Calculated properties

low-density non-crystalline InGaZnO4 (mass density 5.53 g/cm³), O atom (bonded to 3 In and 1 Zn; 3.05 Å from the defect) at an O vacancy holding one H (charge +1; as H on metal; the missing O was bonded to 3 In and 1 Ga; nearest metals Ga at 1.9 Å, In at 2.3 Å, In at 2.4 Å, In at 2.5 Å and In at 3.0 Å) by LAK on r2SCAN geometries (remark: such values missed their lab check; a learned potential made the glass) => quadrupole coupling C_Q of ¹⁷O -1.15 MHz